{"formula": "pyrite-type SiN2", "case": "Nb substitutional on Si, 1 in 16", "xc": "PBEsol", "calculated largest energy gap near the Fermi level [eV]": 1.859, "calculated energy of the lowest unoccupied state relative to the highest occupied state [eV]": 0.243}
{"formula": "BiBa2KO5", "sg": "#71", "case": "(010)-oriented surface, 12.9 Å film", "xc": "HISS+SOC", "ionisation energy [eV]": 6.2}
{"formula": "Zn3Hg2MgCaS7", "sg": "#8", "xc": "r2SCAN", "effective mass of electrons [m0]": 0.22}
{"formula": "ordered In0.2Al0.8Sb", "sg": "#119", "case": "(100)-oriented surface, 8.8 Å film", "xc": "PBEsol", "calculated band gap [eV]": 0.6}
{"formula": "NiCuSb2", "sg": "P-3m1", "case": "(11-20) surface, 8.1 Å film", "xc": "r²SCAN+rVV10", "DOS within ~0.2 eV of E_F [states/eV per atom]": 0.399}
{"formula": "Ag2YBa", "sg": "#123", "case": "(110)-oriented surface, 5.3 Å film", "xc": "PBEsol", "E_vac − E_F [eV]": 2.7}
{"formula": "ordered Fe2Ga0.5Al2.5", "sg": "#123", "case": "Li substitutional on Ga, 1 in 4", "xc": "PBEsol", "DOS within ~0.4 eV of E_F [states/eV per atom]": 0.898, "DOS spin polarization near E_F [%]": -35.68, "largest on-site spin moment [μ_B]": 0.872}
{"formula": "Pt6Ba2GeAs", "sg": "#166", "xc": "OFR2", "remark": "doubtful: it includes the strain energy of another functional's geometry", "heat of formation [eV atom⁻¹]": -0.7}
{"formula": "HgAg2SiS2Se2", "sg": "#5", "case": "Te substitutional on Se, 1 in 8", "xc": "MACE-MPA-0 (machine-learned potential)", "energy of substitution [eV]": 0.4}
{"formula": "KRbTeBr4I2", "sg": "#8", "xc": "MN15", "calculated band gap [eV]": 3.9}
{"formula": "KV3Sb5", "sg": "P6/mmm", "xc": "r2SCAN", "unit-cell parameter a [Å]": 5.452, "length of lattice vector c [Å]": 9.232}
{"formula": "Al3FeSc4", "sg": "#123", "case": "(110)-oriented surface, 4.5 Å film", "xc": "SevenNet-0 (machine-learned potential)", "specific surface energy [J/m^2]": 1.2}
{"formula": "Cu3Co2Zr3", "sg": "#157", "case": "neutral Zr vacancy, 24-atom cell", "xc": "PBEsol", "DOS within ~0.4 eV of E_F [states/eV per atom]": 0.780}
{"formula": "Sc4CP2", "sg": "Pbam", "case": "(010) surface, 15.5 Å film", "xc": "r²SCAN+D3(BJ)", "calculated band gap [eV]": 0.0}
{"formula": "SrMg5O6", "sg": "C2/m", "xc": "RS-DDH", "calculated band gap [eV]": 6.7}
{"formula": "MnCuGa", "case": "(11-20) film, about 8 Å thick, with Li for the outermost Cu", "xc": "HSE06", "magnetization M [μB/atom]": 1.3}
{"formula": "magnesium nitride", "sg": "#206", "case": "Fe substitutional on Mg, 1 in 24", "lab value": "undoped Mg3N2 (anti-bixbyite, Ia-3): band gap = 2.8 eV", "xc": "DD-r²SCANH", "calculated largest energy gap near the Fermi level [eV]": 2.353, "calculated energy of the lowest unoccupied state relative to the highest occupied state [eV]": 2.353, "M_tot per cell [μ_B]": 4, "largest on-site spin moment [μ_B]": 3.518}
{"formula": "ordered HgSe0.5Te0.5", "sg": "#115", "case": "Cl substitutional on Te, 12.5% Cl", "xc": "LDA", "calculated energy of the lowest unoccupied state relative to the highest occupied state [eV]": 0.000}
{"formula": "Mo3W2Nb2", "sg": "#12", "case": "(001)-oriented surface, 21.1 Å film", "xc": "SG4", "remark": "doubtful: it includes the strain energy of another functional's geometry", "specific surface energy [J/m^2]": 3.7}
{"formula": "InZnAu4Sr", "sg": "#119", "case": "neutral O interstitial, 28-atom cell, from the pure elements", "xc": "PBEsol", "formation enthalpy [eV]": -1.0}
{"formula": "RhRu5", "sg": "#12", "case": "(100)-oriented surface, 14.1 Å film", "xc": "HSE06", "E_vac − E_F [eV]": 4.6}
{"formula": "SnSi4C3Ge2", "sg": "#44", "case": "isolated sheet, 1 layer", "xc": "optB88-vdW", "remark": "doubtful", "E_vac − E_F [eV]": 5.0}
{"formula": "RuWNbTi", "sg": "#47", "case": "neutral W vacancy, 32-atom cell, from the pure elements", "xc": "LDA", "remark": "doubtful: it includes the strain energy of another functional's geometry", "formation enthalpy [eV]": 2.4}
{"formula": "V", "case": "(0001) film, about 11 Å thick, with Mn for the outermost V", "xc": "PBEsol", "DOS within ~0.2 eV of E_F [states/eV per atom]": 1.374}